| Compound | Symmetry | Case | Method | Remark | Result |
|---|---|---|---|---|---|
| bare TiO2 anatase (101) surface | - | surface Ti atom (bonded to 5 O, and to F of the adsorbate; 0.7 Å below the adsorbate-free surface's top heavy atom) beside intact adsorbed XeF2, surface coverage 0.86 nm⁻² | r2SCAN ΔSCF on r2SCAN+rVV10 geometries | its lab check passed, but had no case like this; its calibration, in a metal, may not carry over; at best metastable, as a reacted form is lower; less sure for a transition metal in a compound | binding energy Eb of the titanium 2p3/2 level with respect to the vacuum level of the surface without adsorbates (calibrated to one measured line) 463.47 eV |
| monoclinic HfO2 | P21/c | F on O's site next to Sc on Hf's site, in its lowest form at each charge | r²SCAN | not checked against measurements | relaxation volume at charge -1, Fermi level at the top of the valence band 3.2 Å3; relaxation volume at charge -1, Fermi level at the bottom of the conduction band 2.3 Å3 |
| Si–N bond cleavage in the silicon nitride cluster model Si(OH)3-NHSi(OH)3 by HF with H3PO4 in aqueous solution | - | 3 additional explicit water molecules, 1 M preassociated etchant, associative pathway | LC-ωPBE-D3(BJ)/SMD//B3LYP-D4 | this method missed its lab check; rough, as its top isn't a saddle; ωB97M-V's Si-N barriers are far below those from measured etch rates | Gibbs free energy barrier at 25 °C (largest rise from the reactants or any preceding minimum) 28.5 kJ/mol; log₁₀(k_TST/s⁻¹) per bond (25 °C, [preassociated etchant] = 1 M) 7.8 |
| gas-phase proton-transfer reaction SiHClF2 + HF → SiHF3 + HCl | - | - | ωB97M-V//ωB97X-D3(BJ) | this method missed its lab check on activation energies | Δ‡H at 298 K (singlet PES, referenced to separated reactants) 94.3 kJ/mol |
| interstitial La in amorphous MgSiO3 | - | ground-state site in each structural model, averaged over models | DD-PBE0 on r2SCAN geometries | not checked against measurements; a learned potential made the glass; charge or spin leaves the guest in some cells; an electronic state is unsure | (+1/0) defect level above the top of the valence band 7.07 eV |
| aqueous-phase scission of the indium–arsenic bond in In(OH)2(H2O)-AsH2 (a molecular model for InAs) by H2SO4 | - | 1 M pre-complexed etchant, +3 explicit H2O, new metal-ligand bond forms first | PBE0-D3(BJ)/SMD//B3LYP-D4 | this method missed its lab check; the change with temperature is unreliable; the metal has fewer neighbors than in many solids, so may react far more easily than its film; the metal may hold too few waters; ωB97M-V's barriers on metals are below measured ones | log₁₀(k_TST/s⁻¹) per bond (80 °C, [preassociated etchant] = 1 M) -0.1; log₁₀(k_TST/s⁻¹) per bond (160 °C, [preassociated etchant] = 1 M) 2.5 |
| PF adsorbed on the Al/Ru termination of RuAl(110) | - | - | RPBE//rev-vdW-DF2 | the same calculation in rev-vdW-DF2 missed its lab check | E_form (ref. HF(g), PH3(g), H2(g)) -1.77 eV |
| amorphous In-Ga-Zn oxide (In:Ga:Zn = 1:3:2) | - | O atom (bonded to 2 Ga and 1 Zn; 3.01 Å from the defect) at an O vacancy (charge +2; the missing O was bonded to 2 Ga and 1 Zn; nearest metals Ga at 1.9 Å, Zn at 2.6 Å, Ga at 2.6 Å, Ga at 3.3 Å and Zn at 3.4 Å) | r²SCAN | not checked against measurements; a learned potential made the glass; without the cell's charged background, about 0.2 eV higher per unit of positive charge; with the core hole its sign may differ | initial-state O 1s binding energy relative to the average for oxygen in the defect-free film -0.26 eV; defect-induced initial-state shift in the O 1s binding energy of the same atom -0.01 eV |
| wet-etch step in which aqueous F⁻ together with NH4⁺ breaks the Si-N bond of Si(CH3)2(NH2)-NHSiH3 (cluster model for SiCN) | - | 3 additional explicit water molecules, 1 M preassociated etchant, associative pathway | PBE0-D3(BJ)/SMD//B3LYP-D4 | this method missed its lab check | relative Gibbs energy of the pre-reactive complex (25 °C, separated reactants as zero) 12.7 kJ/mol; Gibbs free energy of the first transition state (Si-F bond formation and H transfer) relative to the separated reactants at 25 °C 63.0 kJ/mol; Gibbs free energy of the intermediate (adduct) relative to the separated reactants at 25 °C 40.7 kJ/mol; Gibbs free energy change from the separated reactants to the product complex at 25 °C -16.6 kJ/mol |
| zinc-blende ZnSe | - | Al_Zn–Li_Zn pair, q = 0, point group Cs | PBEsol at r2SCAN's lattice | - | average distance between the defect Li and its 4 neighbouring Se atoms in a supercell of 64 lattice sites sampled at a single k-point 2.479 Å; average distance between the defect Al and its 4 neighbouring Se atoms in a supercell of 64 lattice sites sampled at a single k-point 2.424 Å |
| molybdenum mononitride | #62 | Cd_Mo defect | optB86b-vdW on r2SCAN geometries | not checked against measurements; the perfect host can distort, which makes this less sure | Cd impurity formation energy, referenced to bulk Cd and bulk Mo 3.33 eV |
| H loss from cyclo[C(CH2CH3)CH2CH2CH2CH2]* to the surface, giving cyclo[C(CH2CH3)CH2CH2CH2CH]* + H*, on Rh(100) | - | - | harmonic transition-state theory on r2SCAN+rVV10//rev-vdW-DF2 | the same calculation in rev-vdW-DF2 missed its lab check on barriers | log10(kf/s⁻¹) at 200 °C 13.0; log10(kf/s⁻¹) at 300 °C 13.1; log10(kf/s⁻¹) at 400 °C 13.1; log10 of the reverse rate coefficient in s⁻¹ per surface site at 300 °C, for unit coverages of the reacting species 5.8 |